{"compound": "C12H14Cl4N2O2U", "space_group": "P-1", "method": "r2SCAN shifted to the HSE06 gap + spin-orbit coupling", "photon energy at which the direct absorption coefficient reaches 1 μm⁻¹ [eV]": 4.37, "calculated onset energy in excess of the band gap E_g [eV]": 0.38, "photon energy at which the direct absorption coefficient reaches 10 μm⁻¹ [eV]": 4.56, "α at 589 nm (direct transitions only) [per μm]": 0.00, "maximum theoretical PV efficiency for a 0.5-micrometer-thick absorber (direct absorption only) [%]": 0.0}
{"compound": "CoTe2I", "space_group": "P-1", "method": "r2SCAN+rVV10", "cobalt 3d density of states at the Fermi energy per eV per cobalt atom": 0.53, "tellurium 5s density of states at the Fermi energy per eV per tellurium atom": 0.011, "tellurium 5p density of states at the Fermi energy per eV per tellurium atom": 0.37, "iodine 5p density of states at the Fermi energy per eV per iodine atom": 0.66}
{"compound": "CaMg(HAsO4)2·2H2O", "space_group": "P-1", "method": "r2SCAN+rVV10 shifted to the HSE06 gap", "photon energy at which the direct absorption coefficient reaches 1 μm⁻¹ [eV]": 6.44, "calculated onset energy in excess of the band gap E_g [eV]": 0.28, "photon energy at which the direct absorption coefficient reaches 10 μm⁻¹ [eV]": 7.13, "α at 589 nm (direct transitions only) [per μm]": 0.00, "maximum theoretical PV efficiency for a 0.5-micrometer-thick absorber (direct absorption only) [%]": 0.0}
{"compound": "RhSrSbO6", "space_group": "P312", "method": "DFT-r2SCAN", "Bader partial charge averaged over Sr sites [e]": 1.72, "Bader partial charge averaged over Rh sites [e]": 1.84, "Bader partial charge averaged over Sb sites [e]": 3.01, "Bader partial charge averaged over O sites [e]": -1.10}
{"compound": "Ag2RbCs2F7", "space_group": "I4/mmm", "method": "DFT-r2SCAN", "d_NN(Ag–F) [Å]": 2.13, "d_NN(Cs–F) [Å]": 3.00, "d_NN(Rb–F) [Å]": 3.02}
{"compound": "Gd2AsCl2", "space_group": "P-3m1", "method": "r2SCAN+rVV10", "atomic volume [Å^3/atom]": 26.2}
{"compound": "Sn4Zn3Ba2Ge", "space_group": "P-4m2", "method": "DFT-r2SCAN", "L*": 80, "CIE a*": 1, "b* value": 0.00, "CIE 1976 a,b chroma": 1}
{"compound": "Ni4Mg3Sc", "space_group": "P4/mmm", "method": "DFT-r2SCAN", "L*": 78, "CIE a*": 3, "b* value": 13, "CIE 1976 a,b chroma": 14}
{"compound": "IrLa4Te3", "space_group": "P2/c", "method": "r2SCAN+rVV10", "electronic density of states N(E_F) with SO coupling [per eV per atom]": 0.55}
{"compound": "VAgCeO5", "space_group": "C2/c", "method": "DFT-r2SCAN", "3d orbital population per V atom (occupied states)": 2.9, "occupied V 3d band centre relative to the VBM [eV]": -3.78, "2p orbital population per O atom (occupied states)": 4.7, "occupied O 2p band centre relative to the VBM [eV]": -2.66}
{"compound": "Ga6Pd7Sc4", "space_group": "Im-3m", "method": "DFT-r2SCAN", "Re(ε) at 633 nm": -5.1, "ε_2 at 633 nm": 13}
{"compound": "In6PtPd5", "space_group": "Cmmm", "method": "DFT-r2SCAN", "electronic density of states N(E_F) with SO coupling [per eV per atom]": 0.29}
{"compound": "VCoRhZn", "space_group": "P4mm", "method": "DFT-r2SCAN", "L*": 80, "CIE a*": 2, "b* value": -2, "CIE 1976 a,b chroma": 3}
{"compound": "Ru2SrBaO8", "space_group": "R-3", "method": "DFT-r2SCAN", "avg. Bader vol. (Ba) [Å^3]": 24.3, "avg. Bader vol. (Sr) [Å^3]": 17.5, "avg. Bader vol. (Ru) [Å^3]": 12.5, "avg. Bader vol. (O) [Å^3]": 16.1}
{"compound": "Pt2RhMn", "space_group": "P4/mmm", "method": "DFT-r2SCAN", "single-crystal elastic constant C11 [GPa]": 327, "single-crystal elastic constant C12 [GPa]": 186, "single-crystal elastic constant C13 [GPa]": 165, "single-crystal elastic constant C33 [GPa]": 329, "single-crystal elastic constant C44 [GPa]": 130, "single-crystal elastic constant C66 [GPa]": 150}
{"compound": "SnIn4Mg", "space_group": "P-6m2", "method": "DFT-r2SCAN", "electric field gradient V_zz at Mg [×10²¹ V/m²]": 0.01}